DFT results

rhombohedral ZrGeSi2Te6 [R3] by optB88-vdW => mean atomic volume 31.2 Å³ per atom
tetragonal Sr2Ca2Be3(SO4)F12 [P-4m2] by DFT-r2SCAN => mean atomic volume 13.0 Å³ per atom
monoclinic Rb2HfTe3 [P2_1/c] by r2SCANh => mean atomic volume 39.4 Å³ per atom
monoclinic Ba3Ge2S2 [P2/c] by DFT-r2SCAN => mean atomic volume 34.3 Å³ per atom
trigonal In2ZrN2 [P-3m1] by DFT-r2SCAN => mean atomic volume 17.6 Å³ per atom
Hg3W8S16 [P-3m1] by DFT-r2SCAN => mean atomic volume 21.2 Å³ per atom
trigonal Na3LaAs2 [P-3m1] by DFT-r2SCAN => mean atomic volume 24.0 Å³ per atom
Sn4TeSe3 [Cmc21] by r2SCAN+rVV10 => mean atomic volume 28.7 Å³ per atom
orthorhombic Be2Ga5P5Se2 [Imm2] by DFT-HSE06 => mean atomic volume 19.5 Å³ per atom
monoclinic Ni2Pd3 [C2/c] by DFT-r2SCAN => mean atomic volume 13.5 Å³ per atom
Fe7Co2 [P-3m1] by DFT-r2SCAN => mean atomic volume 11.5 Å³ per atom
orthorhombic YRu2B2 [Fddd] by DFT-r2SCAN => mean atomic volume 14.3 Å³ per atom